Calculated properties

ScZrP (Pnma) by DFT (r2SCAN) -> Fermi-level DOS projected onto Sc 3d orbitals (per eV per Sc atom) 1.01, Fermi-level DOS projected onto Zr 4d orbitals (per eV per Zr atom) 0.65, Fermi-level DOS projected onto P 3p orbitals (per eV per P atom) 0.071